Calculated properties

When Sr2SiF8 [C2/m] is calculated with r2SCAN, the hole mass (along c) is 1.3 m_e.
When CaEuBr4 [P2/m] is calculated with r2SCAN+rVV10, the hole mass (along b) is 9.1 m_e.
We ran r2SCAN on TlAgMg2S4 [No. 121] and found that its hole mass (in the ab plane) is 1.1 m_e and its hole mass (along c) is 2.1 m_e.
When C6H4CuN6O4 [No. 12] is calculated with r2SCAN+rVV10, the hole mass (along b) is 4.8 m_e.
We ran r2SCAN+rVV10 on KPdInCl6 [No. 149] and found that its hole mass (in the ab plane) is 22 m_e and its hole mass (along c) is 46 m_e.
We ran r2SCAN+rVV10 on C18H14N4S3 [No. 15] and found that its hole mass (along c) is 0.98 m_e, its hole mass (along b) is 32 m_e and its hole mass (normal to the bc plane) is 35 m_e.
We ran r2SCAN+rVV10 on TlAsBr4 [No. 15] and found that its hole mass (at 9° from the normal to the ab plane) is 0.25 m_e, its hole mass (at 9° from a) is 1.7 m_e and its hole mass (along b) is 3.6 m_e.
We ran r2SCAN on Rb2MgHf2O6 [No. 148] and found that its hole mass (in the ab plane) is 2.8 m_e and its hole mass (along c) is 7.6 m_e.
When C14H11Br2N3O2 [No. 2] is calculated with r2SCAN+rVV10, the hole mass (at 3° from a) is 33 m_e.
When Na4Rh3IrS8 [R-3m] is calculated with r2SCAN, the hole mass (in the ab plane) is 1.5 m_e and the hole mass (along c) is 1.6 m_e.
When lanthanum tungsten nitride (LaWN3) [No. 26] is calculated with r2SCAN, the hole mass (along a) is 0.56 m_e, the hole mass (along b) is 1.1 m_e and the hole mass (along c) is 1.5 m_e.
When Rb3Tl3ZnF8 [R-3m] is calculated with r2SCAN, the hole mass (in the ab plane) is 16 m_e and the hole mass (along c) is 23 m_e.
When Ca2HgAsP [No. 36] is calculated with r2SCAN, the hole mass (along a) is 0.18 m_e, the hole mass (along b) is 0.94 m_e and the hole mass (along c) is 1.4 m_e.
When KCa2Ta3O10 [No. 123] is calculated with r2SCAN, the hole mass (in the ab plane) is 2.3 m_e.
When Cs3Tl3CdCl8 [No. 166] is calculated with r2SCAN+rVV10, the hole mass (in the ab plane) is 2.7 m_e and the hole mass (along c) is 1.6 m_e.
When Ca(PF6)F [No. 2] is calculated with r2SCAN, the hole mass (along a) is 8.6 m_e.